First-principles data

Q: What does DFT (r2SCAN) give for the rock-salt calcium oxide(100) surface?
A: The valence band maximum below the vacuum level is 4.2 eV.

Task: estimate the r²SCAN+U+rVV10 result for the ilmenite-type manganese titanate(0001) surface.
Answer: valence band maximum below the vacuum level 4.6 eV

Q: What does r²SCAN+rVV10 give for the (100) surface of Mg2GeO4 [Fd-3m]?
A: The valence band maximum below the vacuum level is 7.7 eV.

Q: What does DFT (r2SCAN) give for the Ca5P8(131) surface [C2/m, #12]?
A: The valence band maximum below the vacuum level is 4.4 eV.

Task: estimate the DFT (r2SCAN) result for the Sr2BN2F(210) surface [Pnma, #62].
Answer: valence band maximum below the vacuum level 3.8 eV

Q: What does DFT (r2SCAN) give for the (112) surface of Mg2SeS [P-4m2]?
A: The valence band maximum below the vacuum level is 6.5 eV.

Q: What does r²SCAN+rVV10 give for the (010) surface of CdSiAsP [Cc]?
A: The valence band maximum below the vacuum level is 5.5 eV.

Q: What does DFT (r2SCAN) give for the Ba3Ir2O9(0001) surface [R-3m, #166]?
A: The valence band maximum below the vacuum level is 4.2 eV.

Task: estimate the DFT (r2SCAN) result for the 2H-NaTaS2(0001) surface.
Answer: valence band maximum below the vacuum level 2.0 eV

Q: What does DFT (r2SCAN) give for the (100) surface of Ge2TeS [P21/m]?
A: The valence band maximum below the vacuum level is 4.7 eV.

Task: estimate the r²SCAN+U+rVV10 result for the (010) surface plane of NiV2O6 (nickel metavanadate) [P-1, #2].
Answer: valence band maximum below the vacuum level 7.8 eV

Task: estimate the r²SCAN+U result for the BaSr2V2O8(01-15) surface [R-3m, #166].
Answer: valence band maximum below the vacuum level 6.7 eV

Task: estimate the DFT (r2SCAN) result for the (001) surface of AgHg2GaSe4 [I-42m].
Answer: valence band maximum below the vacuum level 5.5 eV

Task: estimate the DFT (r2SCAN) result for the LaGaTe2(0001) surface [R-3m, #166].
Answer: valence band maximum below the vacuum level 4.6 eV

Q: What does DFT (r2SCAN) give for the (10-2) surface plane of Sc2Si2O7 (scandium disilicate) [P-1, #2]?
A: The valence band maximum below the vacuum level is 7.2 eV.

Q: What does r²SCAN+rVV10 give for the Sr2F5(010) surface [Ibam, #72]?
A: The valence band maximum below the vacuum level is 8.3 eV.

Task: estimate the r²SCAN+rVV10 result for the (001) surface of TlCuTe [P4/nmm].
Answer: valence band maximum below the vacuum level 3.2 eV

Q: What does DFT (r2SCAN) give for the V2As4O15(10-2) surface [P21, #4]?
A: The valence band maximum below the vacuum level is 8.7 eV.

Q: What does r²SCAN+rVV10 give for the (010) surface of Sr3As4 [Fdd2]?
A: The valence band maximum below the vacuum level is 3.5 eV.

Task: estimate the DFT (r2SCAN) result for the wurtzite zinc selenide(11-20) surface [P63mc, #186].
Answer: valence band maximum below the vacuum level 6.0 eV
When ZnSe (phase not stated) is measured, the ionisation energy is 6.82 eV (photothreshold).

Q: What does DFT (r2SCAN) give for the (213) surface of NaLa8Ag7O16 [P-1]?
A: The valence band maximum below the vacuum level is 4.7 eV.

Task: estimate the r²SCAN+rVV10 result for the Na2ZnSnO4(010) surface [Pc, #7].
Answer: valence band maximum below the vacuum level 5.8 eV

Task: estimate the r²SCAN+rVV10 result for the (101) surface of Zn3Mo2O9 [P21/m].
Answer: valence band maximum below the vacuum level 6.9 eV

Task: estimate the DFT (r2SCAN) result for the (10-10) surface of Na6ZnO4 [P63mc].
Answer: valence band maximum below the vacuum level 2.7 eV